DFT results

Calculations on CsAg(SeO4)2 (space group C2/m) with strained cells' levels (r2SCAN, without spin-orbit coupling) yield a conduction-band deformation potential of 1.4 eV.
With r²SCAN, we obtain for Nd2Cu2Hg (space group P4/mbm) a calculated density of 9.11 g/cm^3, an energy above the convex hull of competing phases of 37 meV per atom and a density of states at the Fermi level of 0.79 per eV per atom.
With r2SCAN, quasi-harmonic to first order, we obtain for L-LiTa3O8 a mean linear thermal expansion coefficient at 300 K from r2SCAN of 8.5 ppm/K, a mean αL (r²SCAN, 300–1000 K) of 10.0 ppm/K, an average Grüneisen parameter at 300 K (r2SCAN) of 1.09 and a (∂P/∂T)_V at 300 K (r2SCAN) of 2.95 MPa/K.
With Boltzmann equation in r2SCAN+rVV10, we obtain for InGe2Sb (space group I-42d) a wave-like tunneling fraction of the lattice thermal conductivity at 300 K from r2SCAN with van der Waals corrections of 0.92 % and a mean phonon Γ/ω (r2SCAN+vdW, 300 K) of 0.5 %.
With r²SCAN, we obtain for VCoP (space group Pnma) a bulk modulus K of 213 GPa.
Calculations on RbVO3 (space group Pbcm) with G0W0@r2SCAN (with r2SCAN's spin-orbit coupling added) yield a calculated direct bandgap Eg,dir (G0W0 with SOC) of 5.89 eV and a calculated energy of the minimum direct gap above Eg in G₀W₀ with SO coupling of 0.04 eV.
Calculations on Rb2WO4 (space group C2/m) with BSE on r2SCAN yield an O K-edge linear dichroism of 3.05 Mb and a redshift of the first oxygen K-edge peak from the conduction band onset by the Bethe-Salpeter equation of 3.6 eV.
Calculations on CeOs2Si2 (space group I4/mmm) with r²SCAN yield a calculated density of 11.11 g/cm^3, an energy above the convex hull of competing phases of -107 meV per atom, an energy of cohesion of 6.69 eV per atom and a density of states at the Fermi level of 0.82 per eV per atom.